Calculated properties

When CeZrAs4 in Pmn21 is calculated with r²SCAN, the net magnetic moment is 0.00 μB/atom. When Sr(OH)$_{2}$·H$_{2}$O in Pmc2$_{1}$ is calculated with r²SCAN, the electronic permittivity by r2SCAN is 2.67. When SbBr$_{4}$Cl in P$\bar{1}$ is calculated with HSE06, the calculated band gap is 1.88 eV. We ran r²SCAN on CsW$_{3}$O$_{9}$ in P6/mmm and found that its net magnetic moment is 0.00 μB/atom. We ran r²SCAN+rVV10 on CsCuCl$_{2}$ in Amm2 and found that its calculated band gap is 3.09 eV. We ran r²SCAN+rVV10 on Ge$_{2}$AsTe in R$\bar{3}$m and found that its formation energy is -0.02 eV/atom. We ran r²SCAN on Be3Ti5Ta2N9 in R3m and found that its density is 7.27 g/cm³, its cohesive energy is 6.53 eV/atom and its states at Fermi level is 0.286 per eV per atom. When ZrV2N2 in P-421m is calculated with PBE, the volume is 11.3 Å³/atom. We ran r²SCAN+U on MnO (manganese monoxide) in Cmmm and found that its formation energy is -1.92 eV/atom. Experimentally, MnO (cubic, Fm-3m) has a formation enthalpy of -385.1 kJ/mol (298 K). We ran r²SCAN+U on Co1 Cu1 F6 Mn1 in P21, no. 4 and found that its largest atomic moment is 4.16 μB, its magnetisation is 0.77 T and its lead of parallel spins over the best other order is -48 meV per magnetic atom. When NaTiCl$_{5}$ in P1 is calculated with r²SCAN+U, the formation energy is -1.80 eV/atom. When Ba$_{3}$MgTe$_{4}$ in I$\bar{4}$3m is calculated with PBE, the net magnetic moment is 0.00 μB/atom. When V(OH)Br in I41md is calculated with PBE, unrelaxed, the mean altermagnetic splitting in PBE is 0.031 eV, the largest altermagnetic splitting in PBE is 0.19 eV and the largest site moment in PBE is 2.19 μB. When CeIr2B2 in Fddd is calculated with PBEsol, the energy to lift an f electron into the empty bands, in the Hubbard-I limit is 1.6 eV. When ZrOsSi in Pnma is calculated with PBE, the formation energy is -0.83 eV/atom. We ran r²SCAN+rVV10 on PTeO4F in P4/n and found that its formation energy is -1.97 eV/atom. We ran HSE06 on RbInSn2Se6 in P63/mcm and found that its calculated band gap is 1.69 eV. When LaFeCoB$_{2}$ in I$\bar{4}$m2 is calculated with r²SCAN, the formation energy is -0.33 eV/atom. We ran PBE on Pt$_{3}$Al$_{2}$ in Pnma and found that its shear modulus is 72 GPa and its Young's modulus is 192 GPa. When Na$_{2}$DyScSe$_{4}$ in R$\bar{3}$m is calculated with LDA, the volume is 22.7 Å³/atom. When ZrPdP in P$\bar{6}$2m is calculated with r²SCAN, the net magnetic moment is 0.00 μB/atom. We ran rev-vdW-DF2 on RbTl$_{4}$Br$_{5}$ in Immm and found that its volume is 37.4 Å³/atom. When Y2FeAl4Ge2 in I4/mmm is calculated with r²SCAN, the volume is 18.6 Å³/atom. When KInSn$_{2}$ in P2$_{1}$2$_{1}$2$_{1}$ is calculated with r²SCAN, the volume is 32.1 Å³/atom.